First-principles data

Ag2Cu2TiSe4 (space group I-42m); PBE0; calculated lowest direct bandgap: 3.087 eV; Voigt–Reuss–Hill shear modulus: 19.32 GPa; Hill-averaged Young's modulus: 51.10 GPa; elastic tensor component C11: 74.77 GPa; elastic tensor component C12: 30.36 GPa; elastic tensor component C13: 37.04 GPa